[rev-vdW-DF2] adsorbed layer of hydrogen atoms on the N termination of epsilon-TaN(10-11), surface cell area 1.12 nm²: work function (14.3 per nm²) = 4.94 eV, mean Bader charge per adsorbate (14.3 per nm²) = -0.24 e, work function (17.9 per nm²) = 4.53 eV, mean Bader charge per adsorbate (17.9 per nm²) = -0.27 e, work function (21.4 per nm²) = 5.33 eV, mean Bader charge per adsorbate (21.4 per nm²) = -0.23 e
[r2SCAN+rVV10] pseudomorphic Co overlayer on TiN(111) with a complete O layer occupying the next N lattice sites, 3 ML (remark: an idealized termination): work function = 4.00 eV, shortest distance from the first layer to substrate O = 1.96 Å, Bader charge per atom of the first layer = 0.30 e, magnitude of the top layer's Hirshfeld spin moment per atom = 2.14 μB, top layer's d-band centre relative to the Fermi level = -1.92 eV
[rev-vdW-DF2] layer of adsorbed CH3C(NCH3)2 on the Al/Ni-terminated NiAl(110) slab, 1.64 nm² cell, Me-amd: N,N'-dimethylacetamidinate: work function (2.4 per nm²) = 2.75 eV, mean Bader charge per adsorbate (2.4 per nm²) = -0.94 e, work function (3.0 per nm²) = 2.57 eV, mean Bader charge per adsorbate (3.0 per nm²) = -0.88 e, work function (3.7 per nm²) = 2.36 eV, mean Bader charge per adsorbate (3.7 per nm²) = -0.89 e
[RPBE on rescaled r2SCAN geometries] cubic Al3Sc in Pm-3m, isolated [110] nanowire with a diameter of 0.95 nm, made, 24-atom Al18Sc6 repeat unit (remark: this method missed its lab check on elements' work functions): work function = 3.73 eV
[r2SCAN+rVV10] pseudomorphic Fe on bare TiC(100), 3 monolayers: work function = 3.93 eV, shortest distance from the first layer to substrate C = 1.91 Å, Bader charge per atom of the first layer = 0.16 e, magnitude of the top layer's Hirshfeld spin moment per atom = 3.17 μB, top layer's d-band centre relative to the Fermi level = -1.44 eV
[rev-vdW-DF2] Al/Co-terminated CoAl(110) with additional Al adatoms on top, surface cell area 0.91 nm²: work function (8.8 per nm²) = 4.64 eV, mean Bader charge per adsorbate (8.8 per nm²) = 0.58 e, work function (11.0 per nm²) = 4.58 eV, mean Bader charge per adsorbate (11.0 per nm²) = 0.43 e, work function (13.2 per nm²) = 4.51 eV, mean Bader charge per adsorbate (13.2 per nm²) = 0.33 e
[rev-vdW-DF2] adlayer of CH3 on the Al termination of RuAl(100), surface cell area 1.07 nm²: work function (6.5 per nm²) = 5.05 eV, mean Bader charge per adsorbate (6.5 per nm²) = -0.74 e, work function (7.4 per nm²) = 5.18 eV, mean Bader charge per adsorbate (7.4 per nm²) = -0.73 e, work function (8.4 per nm²) = 5.28 eV, mean Bader charge per adsorbate (8.4 per nm²) = -0.71 e
[rev-vdW-DF2] an adlayer of atomic C on Ir(111), 1.03 nm² cell (remark: a forced packing, past saturation): work function (15.5 per nm²) = 6.44 eV, mean Bader charge per adsorbate (15.5 per nm²) = -0.27 e
[r2SCAN+rVV10] W (110), bare, full inhibitor layer of N,N-dimethylaniline (bound by PhNMe2 → C8H10N* + ½ H2), in-plane cell area 1.48 nm², areal density of 2.0 molecules/nm²: work function = 2.73 eV
[PBEsol on rescaled r2SCAN geometries] cubic Mo in Im-3m, freestanding 1.82-nm-thick (111)-oriented thin film, 20 monolayers (remark: this method missed its lab check on elements' work functions): work function = 4.03 eV
[rev-vdW-DF2] CH3/HfN(100), Hf/N-terminated surface, surface cell area 1.03 nm²: work function (9.7 per nm²) = 5.30 eV, mean Bader charge per adsorbate (9.7 per nm²) = -0.51 e, work function (10.7 per nm²) = 4.75 eV, mean Bader charge per adsorbate (10.7 per nm²) = -0.52 e
[DFT-r2SCAN] cubic PtAl in P2_13, freestanding 0.24-nm-thick (100)-oriented thin film, 2-atomic-layer slab, Al/Pt termination on both sides, each cut 0.92 Å above the adjacent Al/Pt layer (remark: this method missed its lab check on elements' work functions): work function = 4.99 eV
[r2SCAN+rVV10] coherent epitaxial Al film on Ir(111), 3 ML: work function = 4.07 eV, shortest distance from the first layer to substrate Ir = 2.55 Å, Bader charge per atom of the first layer = 1.37 e, magnitude of the top layer's Hirshfeld spin moment per atom = 0.00 μB
[r2SCAN+rVV10] bare Cu(111), full inhibitor layer of octylphosphonic acid (bound by OctPO3H2 → PC8H18O3* + ½ H2), 1.48 nm² cell, 5.4 molecules per nm²: work function = 3.73 eV
[PBEsol on rescaled r2SCAN geometries] cubic NiSi2 in Fm-3m, isolated [100] nanowire with a diameter of 1.66 nm, made, 90-atom Ni30Si60 repeat unit (remark: this method missed its lab check on elements' work functions): work function = 4.73 eV
[DFT-r2SCAN] MoSi2 in I4/mmm, free-standing 0.68 nm thick (110) film, 3 atomic layers, with 5.6 N atoms/nm² adsorbed in an ordered layer on the top face (remark: this method missed its lab check on elements' work functions): work function (mean of the top and bottom faces) = 4.62 eV
[rev-vdW-DF2] layer of OH adsorbed on the silicon-terminated (021) face of ZrSi2 (indexed with c < a < b), surface cell area 0.92 nm² (remark: the surface itself rearranges; at best metastable in rev-vdW-DF2; may be far too high, as forms that rebuild the surface were set aside): work function (17.5 per nm²) = 3.49 eV, mean Bader charge per adsorbate (17.5 per nm²) = -0.81 e
[rev-vdW-DF2//r2SCAN+rVV10] initially bare CoSi2(111), ending in a Si-Co-Si trilayer, after adsorbing 3.6 H per nm², 1.10 nm² surface cell: work function = 4.99 eV, change in work function from the unmodified surface = -0.31 eV
[r2SCAN+rVV10] initially bare Rh(100), after adsorbing 10.5 O per nm², 1.15 nm² cell (remark: a rebuilt layer, which a real surface needn't reach; its electronic state is in doubt; this method missed its lab check on level shifts): work function = 6.25 eV, change in work function from the unmodified surface = 1.05 eV
[rev-vdW-DF2//r2SCAN+rVV10] Cl-covered Al(111) at a coverage of 10.9 Cl atoms/nm², starting from the clean surface, 0.83 nm² surface cell (remark: a rebuilt layer, which a real surface needn't reach; r2SCAN+rVV10 missed its lab check on level shifts): work function = 5.79 eV, change in work function from the unmodified surface = 1.55 eV
[RPBE on rescaled r2SCAN geometries] hexagonal Os in P6_3/mmc, freestanding 1.08-nm-thick (0001)-oriented thin film, 5 monolayers (remark: this method missed its lab check on elements' work functions): work function = 5.10 eV
[rev-vdW-DF2//r2SCAN+rVV10] initially bare Ag(100), after adsorbing 12.0 Br per nm², 1.33 nm² cell (remark: a rebuilt layer, which a real surface needn't reach; r2SCAN+rVV10 missed its lab check on level shifts): work function = 5.63 eV, change in work function from the unmodified surface = 1.10 eV
[rev-vdW-DF2] adlayer of atomic Al on Al-terminated θ-CuAl2(001), surface cell area 1.46 nm² (remark: lies above a mixture of thinner and denser layers in rev-vdW-DF2): work function (2.7 per nm²) = 4.35 eV, mean Bader charge per adsorbate (2.7 per nm²) = 0.13 e, work function (5.5 per nm²) = 4.29 eV, work function (8.2 per nm²) = 4.28 eV, mean Bader charge per adsorbate (8.2 per nm²) = 0.08 e
[r2SCAN+rVV10] single Ru atom on free-standing graphene with a three-atom vacancy, landing site, 69 atoms in the sheet supercell: work function (on the atom's side) = 4.47 eV
[r2SCAN+rVV10] coherent epitaxial Rh film on Ir(110), 1-monolayer film: work function = 4.57 eV, shortest distance from the first layer to substrate Ir = 2.58 Å, Bader charge per atom of the first layer = 0.04 e, magnitude of the top layer's Hirshfeld spin moment per atom = 0.15 μB, top layer's d-band centre relative to the Fermi level = -1.89 eV
[r2SCAN+rVV10] pseudomorphic vanadium on face-centred cubic cobalt (111), 1-monolayer film: work function = 5.39 eV, shortest distance from the first layer to substrate Co = 2.60 Å, Bader charge per atom of the first layer = 0.23 e, magnitude of the top layer's Hirshfeld spin moment per atom = 0.53 μB, top layer's d-band centre relative to the Fermi level = 0.61 eV
[r2SCAN on rescaled PBEsol geometries] hexagonal Co in P6_3/mmc, freestanding 1.19-nm-thick (0001)-oriented thin film, 6 monolayers (remark: this method missed its lab check on elements' work functions): work function = 4.96 eV
[rev-vdW-DF2] CH2CHCH2/CoSi(100), Co/Si-terminated surface, surface cell area 1.17 nm² (remark: lies above a mixture of thinner and denser layers in rev-vdW-DF2): work function (6.0 per nm²) = 4.32 eV, mean Bader charge per adsorbate (6.0 per nm²) = -0.55 e
[r2SCAN+rVV10] Ag grown pseudomorphically on the clean (100) surface of cubic TaN, 1-monolayer film (remark: depends on the slab's thickness, as the crystal is unstable; a soft, vacancy-free slab, unlike the real crystal; the slab's layers can slide, which moves energies by 0.2 eV): work function = 4.21 eV, shortest distance from the first layer to substrate N = 2.91 Å, Bader charge per atom of the first layer = -0.13 e, magnitude of the top layer's Hirshfeld spin moment per atom = 0.00 μB, top layer's d-band centre relative to the Fermi level = -3.98 eV
[rev-vdW-DF2] adlayer of SiF on the Si termination of Mo5Si3(110), surface cell area 1.01 nm²: work function (9.9 per nm²) = 6.26 eV, mean Bader charge per adsorbate (9.9 per nm²) = -0.01 e, work function (11.9 per nm²) = 6.58 eV, mean Bader charge per adsorbate (11.9 per nm²) = 0.00 e
[rev-vdW-DF2] one V atom on free-standing monolayer 1H-TaS2 with one S vacancy in the upper face, where it lands from above, in a periodic sheet of 47 atoms: work function (on the atom's side) = 5.57 eV
[DFT-PBEsol] Pt in Fm-3m, free-standing 1.81 nm thick (111) film, 8 atomic layers (remark: this method missed its lab check on elements' work functions): work function = 5.86 eV